r2SCAN+U run on Li5 Mn7 O16 in R3 finished: largest atomic magnetic moment = 3.94 Bohr magnetons, volume magnetization μ0M = 0.73 T, E(lowest non-FM order) − E(FM) = -2 meV per magnetic atom
r2SCAN+rVV10 run on Fe1 Hf1 N1 S2 in P3m1 finished: largest atomic magnetic moment = 3.67 Bohr magnetons, volume magnetization μ0M = 0.18 T, abs((N_↑ − N_↓)/(N_↑ + N_↓)) at EF = 75 %
r2SCAN+U run on Co1 F3 in Cmmm finished: calculated Eg = 2.08 eV
r2SCAN+rVV10 run on As3 Co2 Ta1 in Pmn21 (remark: the magnetic order is undecided) finished: magnetization M = 0.09 Bohr magnetons per atom